First-principles data

PBEsol predicts that tetragonal SrNiCoSn₂ [P4/nmm, tetragonal] (biaxial ε∥ = -0.5%, (001) plane) has a theoretical Eg of 0.00 eV.
BEEF-vdW predicts that tetragonal RuCu₄Al₂ [I4mm, tetragonal] has a theoretical Eg of 0.00 eV.
PBEsol predicts that θ-Al2O3 [C2/m] (+3.38% shear strain between [100] and [010]) has a theoretical Eg of 4.52 eV. Measurements on unstrained Al2O3 (θ, C2/m) find a band gap of 7.4 eV.
rSCAN gives hexagonal NbS [P6̄m2, hexagonal] (biaxial ε∥ = +0.75%, (0001) plane) a theoretical Eg of 0.00 eV.
evGW0@r²SCAN gives orthorhombic Ba₄YSbO₈ [Cmmm, orthorhombic] a theoretical Eg of 4.67 eV.
HSEsol gives KNaSrCaI6 [R3] (+1% uniaxial strain along [11-20]) a theoretical Eg of 4.88 eV.
HSE06+D3 predicts that triclinic As₂S₃ [P1̄, triclinic] (biaxial ε∥ = +2%, (001) plane) has a theoretical Eg of 2.81 eV. As measured, unstrained As2S3 (amorphous) has an optical gap of 2.5 eV (absorption energy).
evGW0@r²SCAN gives hexagonal BaPtS₃ [P6₃/mmc, hexagonal] a theoretical Eg of 1.91 eV.
r2SCAN gives orthorhombic Fe₃Co [Immm, orthorhombic] (biaxial ε∥ = +1.5%, (010) plane) a theoretical Eg of 0.00 eV.
HSE06 predicts that monoclinic AuSbTe [C2/m, monoclinic] has a theoretical Eg of 0.00 eV.
GW (G0W0@r²SCAN) predicts that triclinic C₆H₁₂Te₂ [P1̄, triclinic] (fixed C₆H₁₂Se₂ cell) has a theoretical Eg of 2.58 eV.
HSE06 predicts that monoclinic Ca₄Mg₂As₂BiSb [Cm, monoclinic] has a theoretical Eg of 1.56 eV.
HSE12 predicts that monoclinic NiSe₂ [C2/m, monoclinic] (biaxial ε∥ = +2.4%, (001) plane) has a theoretical Eg of 0.00 eV.
PBEsol predicts that orthorhombic W₂Co₃PtNi₂ [Pmm2, orthorhombic] (+1.5% strain along [001], no Poisson relaxation) has a theoretical Eg of 0.00 eV.
HSE06+D3(BJ) gives triclinic C₁₂H₁₂Cl₄AuN₂ [P1̄, triclinic] (under 1.5 GPa) a theoretical Eg of 0.00 eV.
LDA gives Ba2Li6In [P-3m1] (-1.5% uniaxial strain along [0001]) a theoretical Eg of 0.00 eV.